## monoclinic ordered Ge2.5Si0.5N4 [Pm]
BLYP+D3 results
calculated electronic band gap: 2.23 eV